| Crystal | Case | Method | Remark | Bond length Si-H [Å] | Shortest bond length Si-Si [Å] | Longest bond length Si-Si [Å] |
|---|---|---|---|---|---|---|
| bare (100)-oriented silicon surface with asymmetric dimers in a primitive (2×2) pattern | surface Si atom (bonded to H and 3 Si; 0.2 Å below the adsorbate-free surface's top heavy atom) beside reacted GeH4 (split into GeH3 (on Si) and H (on Si)), coverage 0.85 per nm² | r²SCAN+rVV10 | other products may be lower | 1.49 | 2.36 | 2.45 |